DFT results

LC-ωPBE-D3(BJ)/SMD//B3LYP-D4 gives the aqueous cleavage of the Si-O bond of Si(OH)2-O in the ring Si(OH)2O(Si(OH)2O)2 (a cluster model of strained SiO2) by H3PO4 (3 further explicit waters, etchant at 1 mol/L, associative path) (remark: this method missed its lab check; the change with temperature is unreliable) a log₁₀(k_TST/s⁻¹) per bond (80 °C, [etchant] = 1 M) of 0.3 and a log₁₀(k_TST/s⁻¹) per bond (160 °C, [etchant] = 1 M) of 0.3.
ωB97M-V//r²SCAN+rVV10 gives the reaction [C3H7O]* + HfCp(NMe2)3 → NMe2* + [C3H7O]Hf(C5H5)(NMe2)2 (HfCp(NMe2)3 = (cyclopentadienyl)tris(dimethylamido)hafnium) at a full inhibitor layer of isopropanol (bound by iPrOH + OH* → C3H7O* + H2O; 5.0 per nm²), less one molecule per cell, on amorphous HfO2 with 6.7 OH per nm² (1.19 nm² cell) (remark: not checked against measurements; from a constrained structure, not a true saddle; one patch of a glass that a learned potential made) a transition-state level, with the zero of energy at the separated reactants of 3.02 eV and an activation barrier from the adsorbed state of 3.83 eV.
hybrid DFT (HSE06) predicts that an O vacancy with added F near the interface of amorphous HfO2 on amorphous In2O3 (1.0 Å into the amorphous HfO2 from interface 1) (remark: one site in one model; shallow levels aren't counted) has a stable charge state q for any E_F in the a-In2O3 gap of 1 e.
DFT (PBEsol) predicts that NiLuC2 in Amm2, orthorhombic (remark: not checked against measurements; the lattice has imaginary phonons at 295 K in one or more functionals) has a Sharvin conductance per unit area through the (111) plane of 0.439 ×10¹⁵ S/m² and a ⟨G/A⟩ in the ballistic limit, averaged over all plane normals of 0.365 ×10¹⁵ S/m².
DFT (r2SCAN) gives an In atom (bonded to 5 O; to 6 O without the defect; 3.25 Å from the defect) at an O vacancy holding one H (charge -1; as H on metal; the missing O was bonded to 3 In; nearest metals In at 2.0 Å, In at 2.0 Å, In at 2.2 Å, In at 3.3 Å and In at 3.8 Å) in a-In-Zn-O (cation ratio In:Zn = 2:1) (remark: such values missed their lab check, which had only other elements; a learned potential made the glass; the structure isn't a minimum in HSE06; it may ionize in a larger cell; metals trap two of the electrons, and in HSE06 such forms are almost never as stable as charge +1; includes a lasting rearrangement of the glass) a quadrupole coupling constant C_Q of ¹¹⁵In of -290 MHz and a quadrupolar asymmetry parameter η_Q of 0.25.
DFT (r2SCAN) predicts that an O atom (bonded to 1 In, 2 Ga and 1 Zn; 3.81 Å from the defect) at interstitial H (charge -1; as a hydroxyl; nearest metals Zn at 2.4 Å, Ga at 2.5 Å, In at 2.6 Å, In at 2.7 Å and Zn at 3.0 Å) in amorphous InGaZnO4 (cooled at 3 K/ps) (remark: not checked against measurements; a learned potential made the glass; it may ionize in a larger cell; metals trap two of the electrons, and in HSE06 such forms are almost never as stable as charge +1; includes a lasting rearrangement of the glass; without the cell's charged background, about 0.2 eV higher per unit of positive charge; with the core hole its sign may differ) has an initial-state chemical shift of the O 1s binding energy from its mean in the defect-free film of 0.29 eV and a ΔE_B(O 1s, initial state) with respect to the same site in the defect-free cell of 0.14 eV.
ωB97M-V//ωB97X-D3(BJ) predicts that gaseous TeHCl (name: chlorohydridotellurium) has a Te 5p AO contribution to the ionized MO (vertical ionization) of 86 %, a Cl 3p AO contribution to the ionized MO (vertical ionization) of 14 % and an rms radius of the hole orbital for vertical ionization of 1.7 Å.
DFT (r2SCAN) predicts that interstitial N in diamond cubic Si in Fd-3m (charge -1) (remark: such values missed their lab check; one k-point can split like atoms by about 0.3 eV; the frozen core may make Si's shifts 10 to 20% too large) has an initial-state Si 2p core-level shift ΔE_B with respect to the perfect crystal for the atom at 3.5 Å from the defect centre of -0.48 eV, an initial-state Si 2p core-level shift (CLS) in binding energy vs. pristine bulk, mean over 2 atoms 3.7 Å from the defect centre of -0.23 eV, an initial-state Si 2p core-level shift (CLS) in binding energy vs. pristine bulk, mean over 2 atoms 3.8 Å from the defect centre of -0.23 eV and an initial-state Si 2p core-level shift ΔE_B with respect to the perfect crystal for the atom at 4.3 Å from the defect centre of -0.21 eV.
scalar-relativistic r²SCAN gives a neutral P atom interacting with a neutral In atom in vacuum (lowest electronic state found, spin-unrestricted) a net unpaired electron count at an internuclear distance of 0.25 Å of 0.00, a net unpaired electron count at an internuclear distance of 0.3 Å of 2, a net unpaired electron count at an internuclear distance of 0.35 Å of 2, a net unpaired electron count at an internuclear distance of 0.4 Å of 2, a net unpaired electron count at an internuclear distance of 0.45 Å of 0.00 and a net unpaired electron count at an internuclear distance of 0.5 Å of 0.00.
PBE0-D3(BJ)//ωB97X-D3(BJ) predicts that gaseous InMe2(OtBu) (name: (tert-butoxo)dimethylindium) (remark: not checked against measurements) has an IE_ad of 7.86 eV, an AEA of 0.53 eV and a vertical photodetachment energy of the anion of 1.35 eV.
hybrid DFT (HSE06) predicts that an O vacancy in amorphous In-Ga-Zn oxide (In:Ga:Zn = 2:1:1) (mean over samples, Fermi level at the conduction band minimum, against ½O2) (remark: a learned potential made the glass; not checked against measurements) has a formation energy E^f[X^q] of the lowest-energy site, q = +2 of 1.80 eV and a formation energy E^f[X^q] of the lowest-energy site, q = 0 of 2.34 eV.
hybrid DFT (HSE06) predicts that a dangling bond of N3≡Ga• type near the GaN(1-100)/SiO2 interface (0.6 Å into the GaN from interface 1, Fermi level at the VBM of GaN, against H2 molecules) (remark: one site in one model; not checked against measurements) has an E_form(q = +1) with respect to the H-passivated site of -1.80 eV, an E_form(q = 0) with respect to the H-passivated site of 1.05 eV and an E_form(q = -1) with respect to the H-passivated site of 4.79 eV.